Compound; Symmetry; Functional; Shear modulus of elasticity [GPa]; E-modulus [GPa]
Cr3P; Pm-3n; DFT-PBE; 143; 363
MgCd2S3; Immm; r2SCAN+rVV10; 44; 113